Relaxed structures from a DFT study of these cases:
- bis(cyclopentadienyl)dihydridomolybdenum adsorbed on a full inhibitor layer of acetic acid (bound by AcOH + OH* → C2H3O2* + H2O; 3.4 per nm²) on amorphous SiO2 with 4.1 OH per nm²
- the reaction O-H* + MoCp2H2 → O-MoH(C5H5)2* + H2 (MoCp2H2 = bis(cyclopentadienyl)dihydridomolybdenum) at a full inhibitor layer of acetic acid (bound by AcOH + OH* → C2H3O2* + H2O; 3.4 per nm²) on amorphous SiO2 with 4.1 OH per nm²
- the reaction [C2H3O2]* + MoCp2H2 → H* + [C2H3O2]MoH(C5H5)2 (MoCp2H2 = bis(cyclopentadienyl)dihydridomolybdenum) at a full inhibitor layer of acetic acid (bound by AcOH + OH* → C2H3O2* + H2O; 3.4 per nm²) on amorphous SiO2 with 4.1 OH per nm²
- bis(cyclopentadienyl)dihydridomolybdenum adsorbed on a full inhibitor layer of acetic acid (bound by AcOH + OH* → C2H3O2* + H2O; 3.4 per nm²), less one molecule per cell, on amorphous SiO2 with 4.1 OH per nm²
- the reaction O-H* + MoCp2H2 → O-MoH(C5H5)2* + H2 (MoCp2H2 = bis(cyclopentadienyl)dihydridomolybdenum) at a full inhibitor layer of acetic acid (bound by AcOH + OH* → C2H3O2* + H2O; 3.4 per nm²), less one molecule per cell, on amorphous SiO2 with 4.1 OH per nm²
- the reaction [C2H3O2]* + MoCp2H2 → H* + [C2H3O2]MoH(C5H5)2 (MoCp2H2 = bis(cyclopentadienyl)dihydridomolybdenum) at a full inhibitor layer of acetic acid (bound by AcOH + OH* → C2H3O2* + H2O; 3.4 per nm²), less one molecule per cell, on amorphous SiO2 with 4.1 OH per nm²

They can include metastable forms and reference structures, such as a clean host or a free molecule. Learned potentials proposed many of the starting structures, and made any amorphous part.

A slab (C18H32MoO64Si29), relaxed in r2SCAN+rVV10 with the first 34 atoms held:
144
Lattice="12.0481 0 0 -0.1842 12.0409 0 0 0 30" pbc="T T F"
H 6.495 8.504 6
H 1.397 2.37 6.221
H 5.891 4.253 6.189
H 11.44 11.547 6.235
O 0.269 11.591 6.618
O 0.771 2.226 6.933
O 8.161 3.645 7.092
H 10.633 4.226 7.212
Si 6.606 3.958 7.436
Si 6.571 8.685 7.449
Si 0.771 0.764 7.654
O 7.192 10.182 7.744
H 2.94 4.14 7.884
Si 9.444 3.98 8.027
O 5.941 2.668 8.148
O 7.549 7.546 8.092
O 5.076 8.57 8.086
O 2.237 0.405 8.21
O 6.488 5.182 8.481
O 9.145 0.083 8.704
O 11.695 0.874 8.784
O 9.067 5.368 8.81
O 3.884 10.753 8.875
O 9.703 2.679 8.951
Si 7.654 6.183 8.968
Si 7.948 10.878 9.001
Si 3.326 0.06 9.346
Si 10.2 1.178 9.301
Si 4.285 9.267 9.312
O 8.806 9.659 9.647
O 2.968 8.441 9.835
O 6.863 11.426 10.101
O 5.329 9.28 10.562
O 2.308 11.819 10.685
Si 2.995 4.299 9.327
O 2.989 5.893 9.479
O 4.471 1.165 9.663
Si 5.349 2.526 9.655
O 4.365 3.751 9.985
O 1.786 3.572 10.124
O 7.311 6.463 10.521
Si 2.839 7.027 10.589
O 6.535 2.672 10.76
O 10.333 1.1 10.905
Si 9.206 9.484 11.216
O 1.41 6.796 11.319
O 10.693 10.006 11.488
O 11.738 3.28 11.56
O 4.134 7.04 11.587
Si 1.308 3.314 11.655
O 9.006 7.974 11.742
Si 7.109 11.487 11.712
O 9.046 3.18 11.76
Si 10.459 2.367 11.923
Si 4.971 8.407 11.921
O 7.883 0.895 12.05
Si 7.596 2.478 11.961
Si 7.669 7.086 11.961
Si 2 0.297 12.128
O 8.208 10.392 12.094
O 1.972 1.927 12.205
O 0.314 11.83 12.332
O 6.407 7.962 12.525
O 1.755 4.572 12.6
Si 1.22 6.102 12.79
Si 11.428 10.613 12.792
O 5.895 11.243 12.76
O 3.994 9.254 12.889
O 7.972 5.931 13.038
O 0.264 9.372 13.329
O 2.735 11.615 13.254
O 10.747 1.816 13.403
O 7.048 2.872 13.445
O 11.751 6.076 13.391
O 1.967 7.218 13.724
O 10.392 11.25 13.882
H 5.593 4.863 13.98
Si 3.349 10.288 13.96
H 5.127 6.515 14.334
Si 1.153 8.487 14.353
Si 5.898 11.375 14.399
Si 10.26 0.705 14.468
Si 8.553 5.703 14.526
O 9.213 4.233 14.578
O 8.687 1.034 14.705
Si 7.342 1.917 14.737
O 6.109 0.885 14.796
C 5.199 5.513 14.763
Si 11.285 6.516 14.897
O 9.701 6.808 14.876
O 2.276 9.509 14.904
O 4.522 10.76 14.949
O 7.137 10.48 15.002
H 4.214 5.174 15.075
H 9.483 3.881 15.448
O 0.074 7.829 15.38
O 1.578 4.926 15.451
O 7.411 5.931 15.672
H 9.483 9.606 15.842
O 11.039 0.822 15.876
C 6.124 5.544 15.935
O 11.5 5.318 16.025
O 7.238 2.786 16.127
C 0.646 4.695 16.185
C 7.68 10.631 16.253
H 8.186 8.575 16.42
H 10.643 1.448 16.497
H 5.065 8.442 16.532
H 3.023 7.002 16.646
C 8.657 9.549 16.555
H 0.741 2.711 16.879
O 9.3 2.922 16.988
O 7.395 11.555 16.968
O 5.813 5.308 17.069
C 8.098 2.817 17.162
C 0.664 3.714 17.307
C 5.218 8.813 17.534
H 4.075 10.749 17.527
H 9.024 9.656 17.571
C 2.71 7.044 17.678
H 1.256 8.765 17.724
H 11.82 3.782 17.921
H 1.561 3.888 17.901
C 4.677 10.033 18.059
C 1.78 7.978 18.241
H 6.926 1.769 18.544
C 7.423 2.74 18.479
H 6.653 3.512 18.521
H 6.563 7.265 18.46
H 3.822 5.321 18.588
C 6.017 8.189 18.551
C 3.126 6.135 18.707
Mo 3.831 8.248 19.186
H 8.141 2.856 19.284
C 5.159 10.159 19.389
C 1.621 7.629 19.612
C 5.974 9.041 19.688
C 2.438 6.508 19.893
H 4.924 10.961 20.068
H 3.119 9.34 20.249
H 1.001 8.147 20.323
H 6.458 8.852 20.631
H 4.316 7.694 20.7
H 2.545 6.037 20.856

A slab (C18H32MoO64Si29), relaxed in r2SCAN+rVV10 with the first 34 atoms held:
144
Lattice="12.0481 0 0 -0.1842 12.0409 0 0 0 30" pbc="T T F"
H 6.495 8.504 6
H 1.397 2.37 6.221
H 5.891 4.253 6.189
H 11.44 11.547 6.235
O 0.269 11.591 6.618
O 0.771 2.226 6.933
O 8.161 3.645 7.092
H 10.633 4.226 7.212
Si 6.606 3.958 7.436
Si 6.571 8.685 7.449
Si 0.771 0.764 7.654
O 7.192 10.182 7.744
H 2.94 4.14 7.884
Si 9.444 3.98 8.027
O 5.941 2.668 8.148
O 7.549 7.546 8.092
O 5.076 8.57 8.086
O 2.237 0.405 8.21
O 6.488 5.182 8.481
O 9.145 0.083 8.704
O 11.695 0.874 8.784
O 9.067 5.368 8.81
O 3.884 10.753 8.875
O 9.703 2.679 8.951
Si 7.654 6.183 8.968
Si 7.948 10.878 9.001
Si 3.326 0.06 9.346
Si 10.2 1.178 9.301
Si 4.285 9.267 9.312
O 8.806 9.659 9.647
O 2.968 8.441 9.835
O 6.863 11.426 10.101
O 5.329 9.28 10.562
O 2.308 11.819 10.685
Si 2.999 4.298 9.327
O 3.005 5.893 9.463
O 4.471 1.164 9.662
Si 5.351 2.522 9.656
O 4.366 3.746 9.988
O 1.786 3.584 10.133
O 7.318 6.458 10.52
Si 2.845 7.022 10.577
O 6.535 2.661 10.764
O 10.338 1.104 10.907
Si 9.201 9.494 11.219
O 1.406 6.776 11.287
O 10.682 10.029 11.505
O 11.739 3.276 11.578
O 4.132 7.032 11.582
Si 1.31 3.313 11.662
O 9.016 7.98 11.737
Si 7.104 11.497 11.711
O 9.043 3.186 11.763
Si 10.452 2.368 11.929
Si 4.974 8.397 11.92
Si 7.594 2.477 11.97
Si 7.681 7.089 11.953
Si 2.005 0.291 12.134
O 7.9 0.896 12.057
O 8.188 10.386 12.093
O 1.971 1.923 12.209
O 0.322 11.82 12.363
O 6.412 7.948 12.513
O 1.751 4.573 12.614
O 5.87 11.285 12.74
Si 1.217 6.108 12.766
Si 11.406 10.624 12.821
O 3.992 9.252 12.873
O 8.007 5.937 13.029
O 2.748 11.613 13.254
O 10.712 1.829 13.42
O 7.043 2.877 13.449
O 11.753 6.073 13.383
O 0.197 9.365 13.39
O 1.954 7.242 13.682
O 10.37 11.277 13.899
H 5.325 5.167 13.957
Si 3.357 10.277 13.953
Si 1.144 8.485 14.365
Si 5.896 11.385 14.381
Si 10.222 0.724 14.492
Si 8.538 5.719 14.534
O 9.149 4.224 14.65
O 6.1 0.888 14.817
O 8.655 1.053 14.759
Si 7.315 1.946 14.763
H 4.065 6.135 14.786
C 5.015 5.621 14.902
Si 11.313 6.482 14.904
O 9.727 6.769 14.918
O 2.268 9.514 14.892
O 7.187 10.505 14.9
O 4.533 10.749 14.938
H 9.718 4.037 15.408
C 6.068 6.562 15.375
O 0.115 7.774 15.417
O 1.654 5.048 15.516
H 4.911 4.803 15.619
O 7.298 5.944 15.565
O 5.931 7.723 15.627
H 9.434 9.73 15.823
O 10.986 0.863 15.909
O 11.517 5.215 15.967
O 7.139 2.839 16.137
C 0.705 4.663 16.154
C 7.474 10.464 16.234
H 8.283 8.542 16.416
H 10.5 1.424 16.533
C 8.625 9.572 16.537
H 0.49 2.628 16.63
H 4.009 0.011 16.761
H 1.113 11.858 16.91
H 4.302 9.592 17.028
O 6.829 11.098 17.032
O 9.157 2.794 17.134
C 7.975 3.07 17.161
C 0.718 3.563 17.154
C 3.394 0.285 17.6
H 1.713 3.46 17.58
H 1.87 8.507 17.565
H 8.964 9.733 17.556
C 1.966 0.17 17.678
H -0.035 3.708 17.925
H 7.027 4.756 17.984
C 3.915 9.345 18.002
C 7.287 3.742 18.299
C 2.63 8.777 18.28
H 6.355 3.229 18.533
C 3.873 0.844 18.83
C 1.577 0.67 18.951
H 4.899 1.066 19.077
H 7.94 3.784 19.165
C 4.622 9.495 19.238
Mo 2.775 10.844 19.215
H 0.568 0.702 19.33
H 5.619 9.887 19.354
C 2.735 1.082 19.653
C 2.56 8.575 19.689
H 1.265 10.545 19.895
H 1.716 8.178 20.228
C 3.776 9.009 20.269
H 2.753 1.479 20.654
H 3.009 11.151 20.852
H 4.008 8.999 21.321

A slab (C18H32MoO64Si29), relaxed in r2SCAN+rVV10 with the first 34 atoms held:
144
Lattice="12.0481 0 0 -0.1842 12.0409 0 0 0 30" pbc="T T F"
H 6.495 8.504 6
H 1.397 2.37 6.221
H 5.891 4.253 6.189
H 11.44 11.547 6.235
O 0.269 11.591 6.618
O 0.771 2.226 6.933
O 8.161 3.645 7.092
H 10.633 4.226 7.212
Si 6.606 3.958 7.436
Si 6.571 8.685 7.449
Si 0.771 0.764 7.654
O 7.192 10.182 7.744
H 2.94 4.14 7.884
Si 9.444 3.98 8.027
O 5.941 2.668 8.148
O 7.549 7.546 8.092
O 5.076 8.57 8.086
O 2.237 0.405 8.21
O 6.488 5.182 8.481
O 9.145 0.083 8.704
O 11.695 0.874 8.784
O 9.067 5.368 8.81
O 3.884 10.753 8.875
O 9.703 2.679 8.951
Si 7.654 6.183 8.968
Si 7.948 10.878 9.001
Si 3.326 0.06 9.346
Si 10.2 1.178 9.301
Si 4.285 9.267 9.312
O 8.806 9.659 9.647
O 2.968 8.441 9.835
O 6.863 11.426 10.101
O 5.329 9.28 10.562
O 2.308 11.819 10.685
Si 3 4.296 9.328
O 3.003 5.891 9.47
O 4.471 1.164 9.662
Si 5.353 2.521 9.658
O 4.369 3.747 9.988
O 1.789 3.576 10.133
O 7.305 6.464 10.514
Si 2.845 7.023 10.581
O 6.534 2.656 10.771
O 10.339 1.101 10.906
Si 9.197 9.489 11.219
O 1.409 6.782 11.296
O 10.678 10.02 11.507
O 11.739 3.275 11.575
O 4.132 7.037 11.586
Si 1.31 3.309 11.661
O 9.011 7.973 11.735
Si 7.102 11.494 11.712
O 9.043 3.182 11.765
Si 10.454 2.365 11.927
Si 7.672 7.088 11.947
Si 4.974 8.402 11.923
Si 7.597 2.469 11.974
Si 2.004 0.287 12.134
O 7.908 0.89 12.055
O 8.181 10.378 12.094
O 1.969 1.919 12.211
O 0.321 11.813 12.355
O 6.41 7.951 12.519
O 1.754 4.568 12.611
O 5.868 11.293 12.745
Si 1.217 6.101 12.769
Si 11.413 10.612 12.818
O 3.999 9.258 12.881
O 7.986 5.92 13.008
O 2.742 11.611 13.258
O 10.718 1.823 13.416
O 11.749 6.066 13.375
O 0.212 9.353 13.375
O 7.051 2.86 13.458
O 1.955 7.218 13.704
H 5.365 5.187 13.88
O 10.383 11.265 13.903
Si 3.357 10.278 13.963
Si 1.147 8.476 14.367
Si 5.894 11.379 14.388
Si 10.242 0.715 14.492
Si 8.525 5.723 14.512
O 9.143 4.232 14.638
O 6.123 0.877 14.844
O 8.674 1.037 14.763
Si 7.338 1.936 14.775
H 4.06 6.029 14.772
C 5.037 5.561 14.853
Si 11.291 6.493 14.884
O 9.707 6.789 14.871
O 2.271 9.504 14.89
O 7.177 10.474 14.886
O 4.523 10.766 14.953
H 9.718 4.057 15.394
C 6.039 6.529 15.384
O 0.098 7.775 15.406
H 4.987 4.695 15.518
O 1.586 4.947 15.551
O 7.299 5.97 15.553
O 5.84 7.663 15.705
H 9.443 9.682 15.762
O 11.025 0.862 15.897
O 11.454 5.237 15.964
O 7.171 2.838 16.142
C 0.609 4.632 16.184
C 7.492 10.415 16.211
H 8.297 8.486 16.35
H 10.571 1.461 16.509
C 8.643 9.513 16.482
H 1.321 11.929 16.527
H 0.801 2.616 16.795
H 3.577 2.671 16.965
O 6.869 11.042 17.032
O 9.204 2.795 17.106
H 5.213 0.519 17.249
C 8.024 3.086 17.151
C 0.561 3.584 17.24
H 3.554 10.551 17.235
H 8.994 9.656 17.5
C 1.556 11.531 17.501
H 11.641 3.533 17.73
C 3.958 2.267 17.891
H 6.968 4.732 17.935
C 2.728 10.8 17.881
C 4.83 1.139 18.041
H 1.344 3.776 17.971
C 7.363 3.777 18.289
H 6.512 3.185 18.63
C 0.713 11.595 18.639
H 11.988 0.048 18.681
Mo 2.925 0.639 19.095
H 8.073 3.937 19.095
C 3.76 2.811 19.195
H 1.642 1.711 19.307
C 2.603 10.426 19.257
C 5.157 0.996 19.43
H 3.15 3.664 19.443
C 1.349 10.926 19.713
H 3.297 9.831 19.828
H 5.81 0.253 19.857
C 4.492 2.037 20.129
H 0.955 10.824 20.71
H 2.672 0.666 20.757
H 4.516 2.199 21.194

A slab (C18H32MoO64Si29), relaxed in r2SCAN+rVV10 with the first 34 atoms held:
144
Lattice="12.0481 0 0 -0.1842 12.0409 0 0 0 30" pbc="T T F"
H 6.495 8.504 6
H 1.397 2.37 6.221
H 5.891 4.253 6.189
H 11.44 11.547 6.235
O 0.269 11.591 6.618
O 0.771 2.226 6.933
O 8.161 3.645 7.092
H 10.633 4.226 7.212
Si 6.606 3.958 7.436
Si 6.571 8.685 7.449
Si 0.771 0.764 7.654
O 7.192 10.182 7.744
H 2.94 4.14 7.884
Si 9.444 3.98 8.027
O 5.941 2.668 8.148
O 7.549 7.546 8.092
O 5.076 8.57 8.086
O 2.237 0.405 8.21
O 6.488 5.182 8.481
O 9.145 0.083 8.704
O 11.695 0.874 8.784
O 9.067 5.368 8.81
O 3.884 10.753 8.875
O 9.703 2.679 8.951
Si 7.654 6.183 8.968
Si 7.948 10.878 9.001
Si 3.326 0.06 9.346
Si 10.2 1.178 9.301
Si 4.285 9.267 9.312
O 8.806 9.659 9.647
O 2.968 8.441 9.835
O 6.863 11.426 10.101
O 5.329 9.28 10.562
O 2.308 11.819 10.685
Si 3.004 4.303 9.331
O 3.001 5.899 9.472
O 4.469 1.165 9.663
Si 5.356 2.52 9.657
O 4.372 3.748 9.987
O 1.793 3.616 10.161
O 7.311 6.466 10.519
Si 2.847 7.027 10.586
O 6.544 2.65 10.758
O 10.333 1.094 10.907
Si 9.209 9.485 11.215
O 1.413 6.796 11.316
O 10.689 10.033 11.473
O 11.74 3.259 11.571
O 4.136 7.034 11.588
Si 1.304 3.321 11.68
O 9.019 7.97 11.737
Si 7.109 11.48 11.712
O 9.053 3.168 11.763
Si 10.459 2.345 11.95
Si 4.979 8.401 11.918
Si 7.604 2.465 11.965
Si 7.677 7.086 11.958
Si 2.008 0.303 12.126
O 7.888 0.88 12.075
O 8.189 10.367 12.091
O 1.999 1.938 12.21
O 0.313 11.872 12.35
O 6.413 7.958 12.524
O 1.706 4.579 12.665
O 5.88 11.231 12.743
Si 1.175 6.121 12.779
Si 11.395 10.663 12.788
O 3.986 9.238 12.88
O 7.973 5.924 13.032
O 2.754 11.614 13.24
O 0.273 9.421 13.287
O 10.735 1.826 13.435
O 7.054 2.873 13.439
O 11.712 6.1 13.395
O 1.908 7.204 13.765
O 10.328 11.281 13.84
Si 3.364 10.285 13.946
H 5.601 4.817 14.099
Si 1.122 8.533 14.334
H 5.008 6.445 14.393
Si 5.903 11.368 14.379
Si 8.523 5.745 14.538
Si 10.298 0.732 14.565
H 1.255 1.303 14.615
Si 7.338 1.936 14.749
O 9.184 4.286 14.688
O 6.126 0.87 14.776
O 8.706 1.1 14.815
C 5.177 5.473 14.862
Si 11.25 6.586 14.888
O 9.666 6.872 14.851
O 2.274 9.52 14.886
O 4.541 10.733 14.944
O 7.173 10.482 14.953
H 4.234 5.073 15.224
O 0.004 7.936 15.353
C 1.688 1.477 15.585
H 9.305 3.97 15.612
O 7.383 6.059 15.665
H 1.321 3.658 15.829
O 11.092 0.759 15.897
H 9.581 9.873 15.855
O 11.679 5.45 15.987
C 6.125 5.638 16.005
O 7.068 2.857 16.076
C 1.676 2.726 16.235
C 7.623 10.59 16.233
H 2.145 11.479 16.24
H 8.424 8.625 16.284
C 2.186 0.482 16.457
C 8.739 9.644 16.514
O 7.149 11.376 17.017
H 11.618 2.78 17.202
C 7.74 3.044 17.226
O 8.868 3.49 17.232
O 5.86 5.478 17.162
C 11.805 5.649 17.346
Mo 0.296 1.307 17.478
C 2.181 2.538 17.558
H 10.494 7.313 17.585
H 9.035 9.728 17.556
C 2.512 1.151 17.686
H 9.713 5.744 17.765
H 1.503 9.361 17.772
O 0.743 5.282 17.913
H 9.521 0.348 17.96
C 10.622 6.305 17.988
H 2.331 3.324 18.278
H 1.523 8.852 18.313
H 6.713 1.612 18.372
C 6.948 2.678 18.428
H 6.007 3.23 18.402
H 2.991 0.692 18.534
H 11.308 10.628 18.482
C 10.402 0.544 18.552
C 11.286 11.668 18.761
C 10.728 1.789 19.123
H 10.123 2.679 19.077
H 10.776 6.363 19.062
H 7.5 2.904 19.336
C 0.431 0.344 19.488
C -0.023 1.687 19.698
H 1.162 11.961 19.866
H 0.497 2.471 20.225

A slab (C18H30MoO64Si29), relaxed in r2SCAN+rVV10 with the first 34 atoms held:
142
Lattice="12.0481 0 0 -0.1842 12.0409 0 0 0 30" pbc="T T F"
H 6.495 8.504 6
H 1.397 2.37 6.221
H 5.891 4.253 6.189
H 11.44 11.547 6.235
O 0.269 11.591 6.618
O 0.771 2.226 6.933
O 8.161 3.645 7.092
H 10.633 4.226 7.212
Si 6.606 3.958 7.436
Si 6.571 8.685 7.449
Si 0.771 0.764 7.654
O 7.192 10.182 7.744
H 2.94 4.14 7.884
Si 9.444 3.98 8.027
O 5.941 2.668 8.148
O 7.549 7.546 8.092
O 5.076 8.57 8.086
O 2.237 0.405 8.21
O 6.488 5.182 8.481
O 9.145 0.083 8.704
O 11.695 0.874 8.784
O 9.067 5.368 8.81
O 3.884 10.753 8.875
O 9.703 2.679 8.951
Si 7.654 6.183 8.968
Si 7.948 10.878 9.001
Si 3.326 0.06 9.346
Si 10.2 1.178 9.301
Si 4.285 9.267 9.312
O 8.806 9.659 9.647
O 2.968 8.441 9.835
O 6.863 11.426 10.101
O 5.329 9.28 10.562
O 2.308 11.819 10.685
Si 3.004 4.297 9.332
O 2.989 5.893 9.477
O 4.468 1.167 9.663
Si 5.358 2.521 9.661
O 4.377 3.752 9.985
O 1.8 3.592 10.158
O 7.298 6.47 10.512
Si 2.844 7.026 10.586
O 6.536 2.647 10.777
O 10.339 1.095 10.902
Si 9.186 9.488 11.227
O 1.414 6.798 11.326
O 10.65 10.048 11.534
O 11.743 3.266 11.57
O 4.133 7.035 11.587
O 9.053 3.172 11.75
Si 1.307 3.31 11.679
O 9.008 7.967 11.736
Si 7.095 11.49 11.712
Si 10.46 2.348 11.941
Si 4.98 8.398 11.918
Si 7.613 2.459 11.972
Si 7.669 7.079 11.952
Si 1.992 0.295 12.12
O 7.91 0.877 12.06
O 8.147 10.353 12.101
O 1.989 1.927 12.223
O 0.303 11.853 12.341
O 6.409 7.948 12.527
O 1.735 4.569 12.652
O 5.849 11.294 12.737
Si 1.198 6.105 12.784
Si 11.404 10.652 12.834
O 4.004 9.233 12.9
O 7.96 5.9 13.006
O 2.737 11.588 13.221
O 0.286 9.393 13.288
O 10.73 1.812 13.415
O 11.743 6.062 13.413
O 7.088 2.845 13.463
O 1.931 7.188 13.77
Si 3.352 10.278 13.95
O 10.423 11.274 13.968
H 5.634 4.706 14.1
Si 1.134 8.509 14.338
H 5.064 6.347 14.359
Si 5.877 11.392 14.376
Si 8.556 5.693 14.488
Si 10.347 0.764 14.6
O 9.268 4.257 14.585
O 6.152 0.875 14.835
O 8.728 1.026 14.806
Si 7.392 1.91 14.774
C 5.217 5.382 14.849
O 9.669 6.851 14.803
H 1.882 0.661 14.914
Si 11.249 6.553 14.891
O 2.272 9.508 14.899
O 7.1 10.416 14.901
O 4.505 10.78 14.948
H 4.267 5.003 15.216
O 0.017 7.898 15.355
H 9.437 3.921 15.499
O 7.433 5.938 15.651
C 1.994 1.035 15.913
O 11.099 1.043 15.931
H 0.932 3.018 15.868
H 9.203 9.246 15.858
O 11.613 5.416 16.014
C 6.163 5.557 15.992
O 7.222 2.833 16.117
H 7.808 8.267 16.248
C 7.429 10.349 16.218
C 1.53 2.3 16.407
C 8.324 9.194 16.503
H 11.559 9.815 16.788
C 2.641 0.382 16.992
O 7.021 11.149 17.025
H 2.913 11.446 16.956
O 9.14 3.439 17.104
C 8.009 3.019 17.201
O 5.888 5.443 17.153
C 11.525 5.53 17.383
H 9.504 11.451 17.438
Mo 0.409 0.64 17.486
H 9.461 6.095 17.502
H 10.596 7.446 17.56
H 8.608 9.186 17.551
C 11.53 10.523 17.599
C 1.921 2.426 17.762
C 10.429 6.417 17.891
C 10.419 11.321 17.992
C 2.589 1.239 18.128
O 0.245 4.93 18.073
H 11.687 1.946 18.185
H 1.699 3.267 18.394
H 7.03 1.636 18.451
C 7.317 2.69 18.474
H 6.402 3.281 18.532
H 1.478 10.293 18.602
C 0.518 10.78 18.566
H 10.422 6.387 18.976
H 2.972 1.008 19.11
C 10.915 0.002 19.155
H 7.965 2.899 19.32
C 0.025 11.734 19.521
H 10.262 0.694 19.661
H 0.726 0.06 20.393

A slab (C18H32MoO64Si29), relaxed in r2SCAN+rVV10 with the first 34 atoms held:
144
Lattice="12.0481 0 0 -0.1842 12.0409 0 0 0 30" pbc="T T F"
H 6.495 8.504 6
H 1.397 2.37 6.221
H 5.891 4.253 6.189
H 11.44 11.547 6.236
O 0.269 11.591 6.618
O 0.771 2.226 6.933
O 8.161 3.645 7.092
H 10.633 4.226 7.212
Si 6.606 3.958 7.436
Si 6.571 8.685 7.449
Si 0.771 0.764 7.654
O 7.192 10.182 7.744
H 2.94 4.14 7.884
Si 9.444 3.98 8.027
O 5.941 2.668 8.148
O 7.549 7.546 8.092
O 5.076 8.57 8.086
O 2.237 0.405 8.21
O 6.488 5.182 8.481
O 9.145 0.083 8.704
O 11.695 0.874 8.784
O 9.067 5.368 8.81
O 3.884 10.753 8.875
O 9.703 2.679 8.951
Si 7.654 6.183 8.968
Si 7.948 10.878 9.001
Si 3.326 0.06 9.346
Si 10.2 1.178 9.301
Si 4.285 9.267 9.312
O 8.806 9.659 9.647
O 2.968 8.441 9.835
O 6.863 11.426 10.101
O 5.329 9.28 10.562
O 2.308 11.819 10.685
Si 3.002 4.295 9.329
O 3.004 5.89 9.464
O 4.477 1.164 9.667
Si 5.36 2.523 9.662
O 4.37 3.744 9.989
O 1.79 3.585 10.144
O 7.303 6.466 10.516
Si 2.855 7.022 10.576
O 6.55 2.681 10.773
O 10.321 1.078 10.905
Si 9.206 9.481 11.215
O 1.417 6.794 11.29
O 10.696 10.001 11.474
O 11.743 3.231 11.58
O 4.142 7.03 11.576
Si 1.315 3.301 11.671
O 9.003 7.97 11.733
Si 7.104 11.478 11.713
O 9.068 3.159 11.876
Si 4.967 8.402 11.919
O 7.892 0.885 12.029
Si 10.48 2.305 11.951
Si 7.584 2.457 11.997
Si 7.655 7.096 11.955
Si 2.01 0.286 12.137
O 8.205 10.385 12.092
O 1.99 1.92 12.219
O 0.318 11.825 12.331
O 6.406 7.979 12.521
O 1.72 4.568 12.627
Si 1.19 6.11 12.749
Si 11.44 10.593 12.78
O 5.886 11.264 12.762
O 3.968 9.25 12.86
O 7.949 5.938 13.029
O 11.724 6.104 13.334
O 0.293 9.35 13.287
O 2.741 11.608 13.266
O 10.745 1.774 13.442
O 7.05 2.839 13.486
O 1.948 7.164 13.742
H 9.291 3.87 13.774
O 10.399 11.214 13.869
Si 3.349 10.267 13.96
Si 1.149 8.469 14.343
Si 5.898 11.343 14.408
Si 10.224 0.646 14.491
Si 8.551 5.771 14.518
O 9.218 4.297 14.639
O 8.647 0.978 14.672
Si 7.323 1.891 14.796
H 2.836 3.699 14.825
O 9.708 6.87 14.815
O 6.104 0.839 14.867
Si 11.287 6.495 14.883
O 2.273 9.485 14.894
O 7.189 10.452 14.922
O 4.534 10.702 14.949
H 4.479 4.362 15.071
O 0.064 7.836 15.368
C 3.684 3.751 15.503
H 4.092 2.746 15.643
O 7.306 6.08 15.554
H 11.597 5.405 15.801
O 10.92 0.743 15.937
H 8.876 8.827 15.861
O 7.242 2.803 16.152
C 7.487 10.415 16.258
H 9.588 10.338 16.401
C 8.74 9.661 16.546
H 10.347 1.172 16.598
C 3.303 4.296 16.863
C 7.547 6.209 16.887
H 0.473 2.379 17.088
O 2.026 4.412 17.052
H 6.049 7.706 17.091
O 6.79 10.968 17.07
H 10.532 4.171 17.277
C 7.808 2.51 17.358
O 8.591 5.836 17.371
O 8.797 1.824 17.458
H 5.583 6.09 17.623
C 6.405 6.818 17.615
H 2.751 6.934 17.614
H 8.739 9.334 17.583
O 4.179 4.586 17.679
H 0.133 7.474 17.758
C 0.079 2.788 18.004
C 11.132 3.786 18.085
H 6.086 3.453 18.241
C 7.098 3.145 18.502
C 2.129 6.819 18.488
C 0.737 7.044 18.538
H 6.697 7.061 18.632
H 7.674 4.029 18.789
Mo 1.024 4.764 18.892
C 0.579 2.512 19.294
H 7.109 2.454 19.343
H 1.351 1.799 19.534
H 2.368 3.98 19.482
C 11.001 4.125 19.472
C 2.57 6.286 19.719
C 0.304 6.652 19.85
H 10.274 4.81 19.872
H 3.578 5.982 19.941
C 11.935 3.345 20.226
H 11.352 6.763 20.233
C 1.438 6.178 20.585
H 0.006 3.331 21.297
H 1.458 5.864 21.616
